Crystal & Case & Functional & Remark & Result \\
\hline
argutite (GeO2) & Tc_Ge defect, net spin 1 μB at charge +2 and 2 μB at charge +1 & DD-r2SCAN & - & (2+/+) CTL above the VBM 0.87 eV; (2+/+) CTL below the CBM 4.13 eV \\
transition state in the aqueous oxidation of the Ge-Si bond of GeH2(SiH3)-SiH3 (a cluster model of SiGe) by H2O2 with HCl & 3 further explicit waters, etchant at 1 mol/L, its parts already together, one-step oxidation; at this point: Ge-O forms, Si-O forms, Ge-Si breaks, O-O breaks and 2 H transfers & ωB97M-V/SMD//B3LYP-D4 & - & Wiberg bond index of the Ge–Si bond to the leaving group 0.81; IAO partial charge of the central Ge 0.02 e; q_IAO(leaving Si) 0.61 e; Ge-O WBO (bond being formed) 0.12 \\
adsorbate-free Pd (111) facet & O atom (bonded to H and C, and to Pd of the surface) of intact adsorbed iPrOH, coverage 0.95 per nm² & r2SCAN ΔSCF on r2SCAN+rVV10 geometries & - & binding energy of the O 1s photoemission line (zero at the Fermi level, calibrated using one measured line) 532.35 eV \\
monoclinic HfO2(001) fluorinated with 7.6 bridging F per nm², then with O replaced by 2 F at a density of 0.9 per nm² & recoil ejection of HfF from the surface, kick along the outward normal to the group HfF as a whole, which has 3 Hf-O and 3 Hf-F bonds to the surface and whose Hf lies 1.70 Å below the highest atom, 1.06 nm² cell at 0 K & r2SCAN+rVV10 on r2SCAN geometries & not checked against measurements & rigid separation energy of neutral HfF from the surface (no atoms relaxed) 21.31 eV \\